LAK on r2SCAN geometries gives a Ga atom (bonded to 4 O; 2.97 Å from the defect) at an O vacancy holding one H (charge +1; as H on metal; the missing O was bonded to 4 Ga; nearest metals Ga at 1.9 Å, Ga at 2.2 Å, Ga at 2.3 Å, Ga at 2.5 Å and Ga at 3.3 Å) in amorphous indium gallium oxide with an atomic In:Ga ratio of 1:5 (remark: such values missed their lab check; a learned potential made the glass) a ⁷¹Ga quadrupolar coupling constant C_Q of 28.2 MHz.
HSE06 on r2SCAN geometries gives a Ga atom (bonded to 4 O; 3.18 Å from the defect) at an O vacancy holding one H (charge -1; as H on metal; the missing O was bonded to 1 Ga and 3 Zn; nearest metals Zn at 1.7 Å, Zn at 1.9 Å, Ga at 2.2 Å, Zn at 2.6 Å and Ga at 3.2 Å) in amorphous Ga-Zn oxide (Ga:Zn = 1:1) (remark: such values missed their lab check; a learned potential made the glass; metals trap two of the electrons) a ⁷¹Ga quadrupolar coupling constant C_Q of 8.3 MHz.
r²SCAN gives a Ga atom (bonded to 4 O at 1.81 to 1.86 Å) (the higher in coupling of 2 such) in amorphous Ga-Zn oxide (Ga:Zn = 5:1) (defect-free, quenched sample 5) (remark: such values missed their lab check; a learned potential made the glass) a ⁷¹Ga quadrupolar coupling constant C_Q of 15.7 MHz and an EFG tensor asymmetry of 0.36.
r²SCAN predicts that a Ga atom (neighbours O at 1.85, 1.92, 1.92, 1.97 and 2.22 Å; nearest metal Ga at 2.95 Å; 3.56 Å from the defect) at an O vacancy (charge +2; the missing O was bonded to 3 Ga; nearest metals Ga at 1.6 Å, Ga at 2.1 Å, Ga at 2.2 Å, Ga at 3.1 Å and Ga at 3.3 Å) in Ga₂O₃ (amorphous) (remark: such values missed their lab check; a learned potential made the glass; includes a lasting rearrangement of the glass) has a ⁷¹Ga quadrupolar coupling constant C_Q of 27.0 MHz and an EFG tensor asymmetry of 0.10.
HSE06 on r2SCAN geometries gives a Ga atom (bonded to 4 O at 1.82 to 1.87 Å) in amorphous indium gallium oxide with an atomic In:Ga ratio of 1:2 (melt-quench model no. 8, without defects) (remark: such values missed their lab check; a learned potential made the glass; the sign means little, as η is near 1) a ⁷¹Ga quadrupolar coupling constant C_Q of -9.7 MHz.
HSE06 on r2SCAN geometries gives a Ga atom (bonded to 5 O; 3.19 Å from the defect) at an O vacancy holding one H (charge -1; as H on metal; the missing O was bonded to 1 In, 1 Ga and 1 Zn; nearest metals Zn at 2.2 Å, Ga at 2.2 Å, In at 2.5 Å, Ga at 2.8 Å and Zn at 3.1 Å) in a-InGaZnO (In:Ga:Zn = 1:4:1) (remark: such values missed their lab check; a learned potential made the glass; it may ionize in a larger cell; metals trap two of the electrons, and in HSE06 such forms are almost never as stable as charge +1) a ⁷¹Ga quadrupolar coupling constant C_Q of 24.1 MHz.
r²SCAN gives a Ga atom (bonded to 4 O at 1.80 to 1.94 Å) in amorphous gallium zinc oxide with an atomic Ga:Zn ratio of 2:1 (melt-quench model no. 6, without defects) (remark: such values missed their lab check; a learned potential made the glass) a ⁷¹Ga quadrupolar coupling constant C_Q of 20.8 MHz and an EFG tensor asymmetry of 0.87.